Computed values

r2SCAN meta-GGA gives RbK2SmV2O8 [P-3m1, No. 164] a shear elastic modulus of 27 GPa and a tensile modulus of 68 GPa. r2SCAN meta-GGA gives Cu3Au-type HfPt3 a shear elastic modulus of 119 GPa and a tensile modulus of 309 GPa. r2SCAN meta-GGA predicts that Sr2ScNbO6 [P21/c] has a shear elastic modulus of 89 GPa and a tensile modulus of 227 GPa. r2SCAN meta-GGA predicts that Mn2RhTe6 [P-31m, No. 162] has a shear elastic modulus of 13 GPa and a tensile modulus of 34 GPa. r2SCAN meta-GGA predicts that La2Ti3O9 [C2/m, No. 12] has a shear elastic modulus of 97 GPa and a tensile modulus of 250 GPa. r2SCAN+rVV10 gives ZnIn2SiAs4 [I-42m] a shear elastic modulus of 35 GPa and a tensile modulus of 91 GPa. r2SCAN meta-GGA gives Nb4As3 [Cmcm, No. 63] a shear elastic modulus of 84 GPa and a tensile modulus of 217 GPa. r2SCAN meta-GGA gives VOCl [Pmmn, No. 59] a shear elastic modulus of 21 GPa and a tensile modulus of 51 GPa. r2SCAN meta-GGA predicts that Sr7PbMn4Sb4O24 [I-4] has a shear elastic modulus of 75 GPa and a tensile modulus of 192 GPa. r2SCAN meta-GGA predicts that ScSi [Pnma, No. 62] has a shear elastic modulus of 80 GPa and a tensile modulus of 193 GPa. r2SCAN+rVV10 predicts that La6GaSi2 [P-62m, No. 189] has a shear elastic modulus of 23 GPa and a tensile modulus of 59 GPa. r2SCAN+rVV10 gives Ti3Tc2Zn [P4/mmm, No. 123] a shear elastic modulus of 71 GPa and a tensile modulus of 187 GPa.